hexagonal Ge3 Sb3 Ti10 (space group P$\bar{6}$2m) / DFT-r2SCAN / V/N: 17.4 Å³/atom
rhombohedral La4 Zn3 (space group R$\bar{3}$m) / DFT-r2SCAN / V/N: 28.9 Å³/atom